Relaxed structures from a DFT study of SiF2CH3 adsorbed on Si/Ti-terminated Ti5Si3(0001)

They can include metastable forms and reference structures, such as a clean host or a free molecule. Learned potentials proposed many of the starting structures, and made any amorphous part.

A slab (CF2H3Si37Ti54, net moment 1.6 μB), relaxed in rev-vdW-DF2 with the first 48 atoms held:
97
Lattice="12.894 0 0 -6.447 11.1665 0 0 0 25" pbc="T T F"
Si 6.447 0.807 6
Si 2.525 1.458 6
Si 10.369 1.458 6
Ti 0 1.858 6
Ti 4.838 2.793 6
Ti 8.056 2.793 6
Si 0 4.529 6
Si 3.922 5.18 6
Si 8.972 5.18 6
Ti 6.447 5.58 6
Ti -1.609 6.515 6
Ti 1.609 6.515 6
Si 6.447 8.251 6
Si -2.525 8.902 6
Si 2.525 8.902 6
Ti 0 9.303 6
Ti -4.838 10.237 6
Ti 4.838 10.237 6
Ti 4.298 0 7.276
Ti 8.596 0 7.276
Ti -2.149 3.722 7.276
Ti 2.149 3.722 7.276
Ti -4.298 7.444 7.276
Ti 4.298 7.444 7.276
Ti 1.609 0.929 8.552
Ti 11.285 0.929 8.552
Ti 6.447 1.864 8.552
Si 3.922 2.264 8.552
Si 8.972 2.264 8.552
Si 0 2.915 8.552
Ti 4.838 4.651 8.552
Ti 8.056 4.651 8.552
Ti 0 5.586 8.552
Si -2.525 5.987 8.552
Si 2.525 5.987 8.552
Si 6.447 6.637 8.552
Ti -1.609 8.373 8.552
Ti 1.609 8.373 8.552
Ti 6.447 9.308 8.552
Si -3.922 9.709 8.552
Si 3.922 9.709 8.552
Si 0 10.36 8.552
Ti 4.298 0 9.829
Ti 8.596 0 9.829
Ti -2.149 3.722 9.829
Ti 2.149 3.722 9.829
Ti -4.298 7.444 9.829
Ti 4.298 7.444 9.829
Ti -1.585 6.529 11.045
Ti 1.555 6.547 11.044
Ti 0 9.275 11.045
Si 6.448 0.769 11.11
Si 2.551 1.47 11.081
Si 10.343 1.473 11.087
Ti 0.001 1.821 11.08
Ti 4.862 2.815 11.088
Ti 8.031 2.808 11.079
Si 0 4.493 11.133
Si 3.866 5.212 11.127
Si 9.005 5.197 11.11
Ti 6.44 5.548 11.088
Si 6.45 8.222 11.081
Si -2.557 8.921 11.081
Si 2.556 8.92 11.133
Ti -4.865 10.253 11.074
Ti 4.871 10.255 11.08
Ti 4.282 0.013 12.531
Ti 8.623 0.005 12.544
Ti 2.139 3.678 12.536
Ti 10.754 3.696 12.544
Ti 4.331 7.474 12.536
Ti 8.577 7.451 12.531
Ti -1.504 8.313 13.395
Ti 1.634 0.915 13.465
Ti 11.262 0.942 13.474
Ti 6.45 1.871 13.469
Ti 8.052 4.645 13.469
Ti 4.832 4.654 13.487
Si 2.529 5.985 13.523
Ti 6.471 9.294 13.465
Ti -0.008 5.553 13.604
Si -2.53 5.99 13.599
Ti 1.634 8.397 13.603
Si -0.006 10.363 13.599
Si 3.962 2.281 13.699
Si 8.938 2.284 13.689
Si 0.004 2.852 13.681
Si 6.452 6.595 13.699
Si -3.92 9.707 13.662
Si 3.979 9.737 13.681
Si -0.095 7.5 15.461
F 0.151 5.85 15.802
F 1.457 8.11 15.803
H -2.114 7.636 16.899
C -1.112 8.084 16.918
H -1.21 9.178 16.915
H -0.601 7.773 17.844

A slab (CF2H3Si37Ti54, net moment 2.7 μB), relaxed in rev-vdW-DF2 with the first 48 atoms held:
97
Lattice="12.894 0 0 -6.447 11.1665 0 0 0 25" pbc="T T F"
Si 6.447 0.807 6
Si 2.525 1.458 6
Si 10.369 1.458 6
Ti 0 1.858 6
Ti 4.838 2.793 6
Ti 8.056 2.793 6
Si 0 4.529 6
Si 3.922 5.18 6
Si 8.972 5.18 6
Ti 6.447 5.58 6
Ti -1.609 6.515 6
Ti 1.609 6.515 6
Si 6.447 8.251 6
Si -2.525 8.902 6
Si 2.525 8.902 6
Ti 0 9.303 6
Ti -4.838 10.237 6
Ti 4.838 10.237 6
Ti 4.298 0 7.276
Ti 8.596 0 7.276
Ti -2.149 3.722 7.276
Ti 2.149 3.722 7.276
Ti -4.298 7.444 7.276
Ti 4.298 7.444 7.276
Ti 1.609 0.929 8.552
Ti 11.285 0.929 8.552
Ti 6.447 1.864 8.552
Si 3.922 2.264 8.552
Si 8.972 2.264 8.552
Si 0 2.915 8.552
Ti 4.838 4.651 8.552
Ti 8.056 4.651 8.552
Ti 0 5.586 8.552
Si -2.525 5.987 8.552
Si 2.525 5.987 8.552
Si 6.447 6.637 8.552
Ti -1.609 8.373 8.552
Ti 1.609 8.373 8.552
Ti 6.447 9.308 8.552
Si -3.922 9.709 8.552
Si 3.922 9.709 8.552
Si 0 10.36 8.552
Ti 4.298 0 9.829
Ti 8.596 0 9.829
Ti -2.149 3.722 9.829
Ti 2.149 3.722 9.829
Ti -4.298 7.444 9.829
Ti 4.298 7.444 9.829
Ti -1.583 6.53 11.048
Ti 1.583 6.53 11.047
Ti 0 9.248 11.043
Si 6.447 0.747 11.125
Si 2.549 1.473 11.08
Si 10.344 1.474 11.081
Ti 0 1.827 11.076
Ti 4.868 2.805 11.088
Ti 8.026 2.805 11.086
Si 0 4.494 11.088
Si 3.887 5.201 11.111
Si 9.006 5.201 11.11
Ti 6.447 5.55 11.08
Si 6.447 8.221 11.086
Si -2.556 8.92 11.127
Si 2.554 8.919 11.126
Ti -4.87 10.256 11.079
Ti 4.869 10.256 11.081
Ti 4.259 0.013 12.536
Ti 8.636 0.009 12.536
Ti 2.15 3.699 12.532
Ti 10.745 3.701 12.532
Ti 4.313 7.465 12.544
Ti 8.581 7.463 12.544
Ti 0 5.658 13.431
Ti 1.616 0.95 13.464
Ti 11.277 0.951 13.466
Ti 6.447 1.861 13.484
Ti 8.049 4.649 13.469
Ti 4.844 4.65 13.469
Ti 6.448 9.279 13.473
Si -0.001 10.363 13.535
Si -2.521 5.983 13.599
Si 2.521 5.982 13.596
Ti -1.636 8.384 13.581
Ti 1.635 8.384 13.582
Si 3.956 2.288 13.699
Si 8.939 2.287 13.695
Si 0 2.898 13.665
Si 6.447 6.599 13.688
Si -3.973 9.741 13.681
Si 3.975 9.741 13.685
Si -0.001 7.35 15.399
F -1.298 8.339 15.838
F 1.298 8.339 15.837
H 0.001 4.943 16.131
C 0.001 5.931 16.625
H -0.901 5.984 17.253
H 0.903 5.985 17.252

A slab (CF2H3Si37Ti54, net moment 2.7 μB), relaxed in rev-vdW-DF2 with the first 48 atoms held:
97
Lattice="12.894 0 0 -6.447 11.1665 0 0 0 25" pbc="T T F"
Si 6.447 0.807 6
Si 2.525 1.458 6
Si 10.369 1.458 6
Ti 0 1.858 6
Ti 4.838 2.793 6
Ti 8.056 2.793 6
Si 0 4.529 6
Si 3.922 5.18 6
Si 8.972 5.18 6
Ti 6.447 5.58 6
Ti -1.609 6.515 6
Ti 1.609 6.515 6
Si 6.447 8.251 6
Si -2.525 8.902 6
Si 2.525 8.902 6
Ti 0 9.303 6
Ti -4.838 10.237 6
Ti 4.838 10.237 6
Ti 4.298 0 7.276
Ti 8.596 0 7.276
Ti -2.149 3.722 7.276
Ti 2.149 3.722 7.276
Ti -4.298 7.444 7.276
Ti 4.298 7.444 7.276
Ti 1.609 0.929 8.552
Ti 11.285 0.929 8.552
Ti 6.447 1.864 8.552
Si 3.922 2.264 8.552
Si 8.972 2.264 8.552
Si 0 2.915 8.552
Ti 4.838 4.651 8.552
Ti 8.056 4.651 8.552
Ti 0 5.586 8.552
Si -2.525 5.987 8.552
Si 2.525 5.987 8.552
Si 6.447 6.637 8.552
Ti -1.609 8.373 8.552
Ti 1.609 8.373 8.552
Ti 6.447 9.308 8.552
Si -3.922 9.709 8.552
Si 3.922 9.709 8.552
Si 0 10.36 8.552
Ti 4.298 0 9.829
Ti 8.596 0 9.829
Ti -2.149 3.722 9.829
Ti 2.149 3.722 9.829
Ti -4.298 7.444 9.829
Ti 4.298 7.444 9.829
Ti -1.584 6.53 11.049
Ti 1.561 6.543 11.041
Ti 0 9.273 11.049
Si 6.448 0.767 11.11
Si 2.55 1.47 11.08
Si 10.342 1.473 11.088
Ti 0 1.822 11.081
Ti 4.863 2.814 11.088
Ti 8.03 2.808 11.079
Si 0 4.495 11.127
Si 3.869 5.21 11.126
Si 9.007 5.199 11.11
Ti 6.442 5.548 11.088
Si 6.449 8.223 11.08
Si -2.556 8.92 11.088
Si 2.555 8.919 11.127
Ti -4.865 10.253 11.074
Ti 4.869 10.256 11.081
Ti 4.281 0.013 12.532
Ti 8.62 0.001 12.544
Ti -2.138 3.7 12.544
Ti 2.138 3.681 12.536
Ti 4.328 7.474 12.536
Ti 8.576 7.452 12.532
Ti -1.544 8.336 13.428
Ti 1.632 0.923 13.464
Ti 11.259 0.944 13.474
Ti 6.449 1.871 13.469
Ti 8.051 4.646 13.469
Ti 4.835 4.653 13.484
Si 2.528 5.985 13.532
Ti 6.464 9.292 13.464
Ti -0.004 5.558 13.584
Si -2.526 5.993 13.6
Ti 1.632 8.391 13.584
Si -0.006 10.358 13.6
Si 3.96 2.282 13.699
Si 8.939 2.284 13.684
Si 0.002 2.853 13.684
Si 6.45 6.596 13.699
Si -3.934 9.716 13.662
Si 3.977 9.738 13.684
Si -0.082 7.491 15.405
F 0.131 5.869 15.834
F 1.43 8.117 15.834
H -2.154 8.686 16.18
C -1.291 8.189 16.657
H -1.683 7.375 17.284
H -0.783 8.938 17.284

A slab (CF2H3Si37Ti54, net moment 3.1 μB), relaxed in rev-vdW-DF2 with the first 48 atoms held:
97
Lattice="12.894 0 0 -6.447 11.1665 0 0 0 25" pbc="T T F"
Si 6.447 0.807 6
Si 2.525 1.458 6
Si 10.369 1.458 6
Ti 0 1.858 6
Ti 4.838 2.793 6
Ti 8.056 2.793 6
Si 0 4.529 6
Si 3.922 5.18 6
Si 8.972 5.18 6
Ti 6.447 5.58 6
Ti -1.609 6.515 6
Ti 1.609 6.515 6
Si 6.447 8.251 6
Si -2.525 8.902 6
Si 2.525 8.902 6
Ti 0 9.303 6
Ti -4.838 10.237 6
Ti 4.838 10.237 6
Ti 4.298 0 7.276
Ti 8.596 0 7.276
Ti -2.149 3.722 7.276
Ti 2.149 3.722 7.276
Ti -4.298 7.444 7.276
Ti 4.298 7.444 7.276
Ti 1.609 0.929 8.552
Ti 11.285 0.929 8.552
Ti 6.447 1.864 8.552
Si 3.922 2.264 8.552
Si 8.972 2.264 8.552
Si 0 2.915 8.552
Ti 4.838 4.651 8.552
Ti 8.056 4.651 8.552
Ti 0 5.586 8.552
Si -2.525 5.987 8.552
Si 2.525 5.987 8.552
Si 6.447 6.637 8.552
Ti -1.609 8.373 8.552
Ti 1.609 8.373 8.552
Ti 6.447 9.308 8.552
Si -3.922 9.709 8.552
Si 3.922 9.709 8.552
Si 0 10.36 8.552
Ti 4.298 0 9.829
Ti 8.596 0 9.829
Ti -2.149 3.722 9.829
Ti 2.149 3.722 9.829
Ti -4.298 7.444 9.829
Ti 4.298 7.444 9.829
Ti 0 1.804 11.043
Ti -4.864 10.252 11.047
Ti 4.863 10.253 11.048
Si 6.447 0.777 11.087
Si 2.554 1.474 11.126
Si 10.338 1.475 11.127
Ti 4.869 2.811 11.081
Ti 8.024 2.811 11.079
Si 0 4.47 11.125
Si 3.897 5.196 11.081
Si 8.995 5.195 11.08
Ti 6.447 5.549 11.076
Ti -1.579 6.527 11.088
Ti 1.579 6.527 11.086
Si 6.447 8.216 11.089
Si -2.56 8.924 11.111
Si 2.559 8.923 11.11
Ti 0 9.272 11.08
Ti 4.313 0.021 12.543
Ti 8.581 0.018 12.544
Ti 2.189 3.731 12.536
Ti 10.706 3.734 12.536
Ti 4.298 7.423 12.532
Ti 8.597 7.421 12.532
Ti 6.447 9.377 13.434
Ti 6.448 1.836 13.473
Si 0 2.918 13.536
Ti 4.83 4.673 13.466
Ti 8.063 4.671 13.464
Ti 0 5.584 13.483
Ti -1.602 8.372 13.47
Ti 1.601 8.37 13.469
Ti 1.635 0.939 13.581
Ti 11.259 0.939 13.579
Si -3.926 9.704 13.596
Si 3.926 9.705 13.598
Si 3.975 2.297 13.685
Si 8.922 2.296 13.681
Si -2.491 6.01 13.698
Si 2.493 6.009 13.694
Si 6.447 6.619 13.665
Si 0 10.322 13.687
Si 6.447 11.072 15.396
F 1.298 0.892 15.839
F 11.595 0.889 15.841
H 6.424 8.658 16.108
C 6.451 9.642 16.61
H -5.528 9.674 17.219
H 5.562 9.703 17.256
